[Mn(C2H3O2)2(H2O)3] in aqueous solution, octahedral, sextet, ligand bound by 3 carboxyl O; ligand, in any protonation state: acetate
functional: B3LYP-D4/C-PCM with 12 explicit outer waters
remark: a structure keeps a stray imaginary mode
mean length of the Mn–O bonds to the ligand's carboxyl donors: 2.249 Å
mean manganese–oxygen distance for inner-sphere water ligands: 2.202 Å
number of hydrogen bonds accepted from the solute by outer-shell water molecules: 5
number of hydrogen bonds accepted from outer-sphere water molecules: 6